DFT results

Crystal & Space group & System & Functional & Density of states within about 0.4 eV of the Fermi level [states/eV per atom] \\
\hline
hexagonal Sc$_{3}$Pd$_{2}$NiSn$_{3}$ & P$\bar{6}$2m & neutral Sc self-interstitial (Sc$_\text{i}$), simulation box of 27 atoms & PBEsol & 0.488 \\